DFT results

Ir2P2Sr (P3_221); r²SCAN; effective hole mass parallel to the ab plane: 0.87 m0; hole eff. mass (c direction): 0.37 m0
Ir4NbRh (Cmmm); r²SCAN; volume per atom: 15 Å3/atom